Simulation summary

When the point defect Bi(Sb) in HfSbTi [P4/nmm, #129] (on 1 of 8 sublattice sites) is calculated with PET-OMAD-S (machine-learned potential), the substitution energy is 1.09 eV.

We ran r2SCAN on the point defect Pb(Al) (site 3 of 3) in Al5Cu [P-3m1, #164] (on 1 of 20 sublattice sites) and found that its substitution energy is 1.91 eV.